{"formula": "initially bare CoSi2(111), ending in a Si-Co-Si trilayer, after adsorbing 3.6 O per nm²", "case": "1.10 nm² cell", "xc": "r2SCAN+rVV10", "remark": "a rebuilt layer, which a real surface needn't reach; from a provisional projection", "initial-state average ICOHP of the back bonds to Co left unbroken, for surface Si that gains 1 added O neighbours [eV]": -2.43, "final-state average ICOHP of the unbroken back bonds to Co of surface Si atoms having 1 added O neighbours [eV]": -2.22}